Calculated properties

a mean-field microkinetic model on rev-vdW-DF2 (worse than guessing on published processes) predicts that thermal ALD of Ni on Ni(111) from Ni(iPr-dad)2, then NH3, then H2 (doses: 10 Pa for 2 s then 100 Pa for 10 s then 100 Pa for 10 s, with 5 s purges, iPr-dad: 1,4-diisopropyl-1,4-diazabutadiene) (remark: this model missed its lab check; the model has no sink for the precursor's carbon, so any that stays limits growth; no growth of Ni, with solid C favoured; that may be false, as this functional puts deposition too far uphill) has a net Ni growth per cycle (100 °C) of 0.00 atoms/nm².